Within r2SCAN, Ru6ZnP4 (P-6m2) is found to have a states at the Fermi level per eV per atom of its element (Ru 4d) of 0.61, a states at the Fermi level per eV per atom of its element (Zn 3d) of 0.007 and a states at the Fermi level per eV per atom of its element (P 3p) of 0.12. MoSi2-type Ti2Zn (I4/mmm) was studied in r2SCAN, where its states at the Fermi level per eV per atom of its element (Ti 3d) equals 1.05 and its states at the Fermi level per eV per atom of its element (Zn 3d) equals 0.019. Within r2SCAN, Ca2Ag2Sn (C2/c) is found to have a states at the Fermi level per eV per atom of its element (Ca 3d) of 0.25, a states at the Fermi level per eV per atom of its element (Ag 4d) of 0.018, a states at the Fermi level per eV per atom of its element (Sn 5s) of 0.030 and a states at the Fermi level per eV per atom of its element (Sn 5p) of 0.16. Ti4Ta2C3As3 (C2/c) was studied in r2SCAN, where its states at the Fermi level per eV per atom of its element (Ti 3d) equals 0.61, its states at the Fermi level per eV per atom of its element (Ta 5d) equals 0.45, its states at the Fermi level per eV per atom of its element (C 2p) equals 0.061, its states at the Fermi level per eV per atom of its element (As 4s) equals 0.012 and its states at the Fermi level per eV per atom of its element (As 4p) equals 0.17. Within r2SCAN, InGa2SnS6 (C2/c) is found to have a states at the Fermi level per eV per atom of its element (In 5s) of 0.021, a states at the Fermi level per eV per atom of its element (In 5p) of 0.010, a states at the Fermi level per eV per atom of its element (Ga 4s) of 0.012, a states at the Fermi level per eV per atom of its element (Ga 4p) of 0.056, a states at the Fermi level per eV per atom of its element (Sn 5s) of 0.67 and a states at the Fermi level per eV per atom of its element (Sn 5p) of 0.042. BaIrBi3 (Pmn2_1) was studied in r2SCAN+rVV10, where its states at the Fermi level per eV per atom of its element (Ba 5d) equals 0.31, its states at the Fermi level per eV per atom of its element (Ir 5d) equals 0.69, its states at the Fermi level per eV per atom of its element (Bi 6s) equals 0.064 and its states at the Fermi level per eV per atom of its element (Bi 6p) equals 0.50. Within r2SCAN, Dy4PdGa12 (Im-3m) is found to have a states at the Fermi level per eV per atom of its element (Dy 5d) of 0.23, a states at the Fermi level per eV per atom of its element (Pd 4d) of 0.083, a states at the Fermi level per eV per atom of its element (Ga 4s) of 0.052 and a states at the Fermi level per eV per atom of its element (Ga 4p) of 0.12. Within r2SCAN, LaZr5 (P-6m2) is found to have a states at the Fermi level per eV per atom of its element (La 5d) of 1.12, a states at the Fermi level per eV per atom of its element (La 4f) of 0.17 and a states at the Fermi level per eV per atom of its element (Zr 4d) of 0.74. BaCuAgGe2 (I-4m2) was studied in r2SCAN, where its states at the Fermi level per eV per atom of its element (Ba 5d) equals 0.37, its states at the Fermi level per eV per atom of its element (Cu 3d) equals 0.14, its states at the Fermi level per eV per atom of its element (Ag 4d) equals 0.083, its states at the Fermi level per eV per atom of its element (Ge 4s) equals 0.038 and its states at the Fermi level per eV per atom of its element (Ge 4p) equals 0.50. CrMn2FeN (P4/mmm) was studied in r2SCAN, where its states at the Fermi level per eV per atom of its element (Cr 3d) equals 0.79, its states at the Fermi level per eV per atom of its element (Mn 3d) equals 0.43, its states at the Fermi level per eV per atom of its element (Fe 3d) equals 1.01 and its states at the Fermi level per eV per atom of its element (N 2p) equals 0.13. NaCl-type tin monosulfide was studied in r2SCAN, where its states at the Fermi level per eV per atom of its element (Sn 5s) equals 0.004, its states at the Fermi level per eV per atom of its element (Sn 5p) equals 0.012 and its states at the Fermi level per eV per atom of its element (S 3p) equals 0.005. Within r2SCAN, La2Pd2GeBi (P-6m2) is found to have a states at the Fermi level per eV per atom of its element (Bi 6p) of 0.40. La2Co2P2N (C2/m) was studied in r2SCAN, where its states at the Fermi level per eV per atom of its element (La 5d) equals 0.43, its states at the Fermi level per eV per atom of its element (La 4f) equals 0.14, its states at the Fermi level per eV per atom of its element (Co 3d) equals 1.19, its states at the Fermi level per eV per atom of its element (P 3p) equals 0.38 and its states at the Fermi level per eV per atom of its element (N 2p) equals 0.35. Ag6SnBi (Pmm2) was studied in r2SCAN, where its states at the Fermi level per eV per atom of its element (Ag 4d) equals 0.044, its states at the Fermi level per eV per atom of its element (Sn 5s) equals 0.055, its states at the Fermi level per eV per atom of its element (Sn 5p) equals 0.54, its states at the Fermi level per eV per atom of its element (Bi 6s) equals 0.022 and its states at the Fermi level per eV per atom of its element (Bi 6p) equals 0.56. Within r2SCAN, Sr2MgAg7 (P-4m2) is found to have a states at the Fermi level per eV per atom of its element (Sr 4d) of 0.68 and a states at the Fermi level per eV per atom of its element (Ag 4d) of 0.044. Within r2SCAN, Ba3Zn4In2 (C2/m) is found to have a states at the Fermi level per eV per atom of its element (Ba 5d) of 0.89, a states at the Fermi level per eV per atom of its element (Zn 3d) of 0.008, a states at the Fermi level per eV per atom of its element (In 5s) of 0.034 and a states at the Fermi level per eV per atom of its element (In 5p) of 1.08.